With GGA-PBE, we obtain for a sheet of Si5C3 an E_vac − E_CBM of 3.6 eV. In experiments on TiO2 (rutile, P42/mnm), the electron affinity is 4 eV. With GGA-PBEsol, we obtain for titanium(IV) oxide(001) surface (space group Pnma, orthorhombic) (9.0 Å thick) an E_vac − E_CBM of 4.0 eV. Calculations on a (10-11) slab of lonsdaleite (carbon) (film thickness: 8.7 Å, termination: H) with HSE06@PBE yield an E_vac − E_CBM of 0.7 eV. Calculations on a two-dimensional crystal of SnSSe (space group Cm, monoclinic) (1-layer) with HSE06@PBE (remark: doubtful) yield an E_vac − E_CBM of 5.1 eV. With GGA-PBEsol, we obtain for magnesium germanium nitride(11-20) surface (space group R-3m, rhombohedral) (8.9 Å thick) an E_vac − E_CBM of 3.8 eV. With HSE06@PBE, we obtain for MgCdSe₂(11-20) surface (space group P3m1, trigonal) (8.5 Å thick) an E_vac − E_CBM of 3.7 eV. Calculations on scheelite-type NaO₄I(001) surface (space group I4₁/a, tetragonal) (5.9 Å thick) with SCAN yield an E_vac − E_CBM of 5.7 eV. Experiment gives SrO (Fm-3m) an electron affinity of 1 eV. With r²SCAN, we obtain for B1 strontium monoxide(110) surface (5.4 Å thick) an E_vac − E_CBM of 1.4 eV.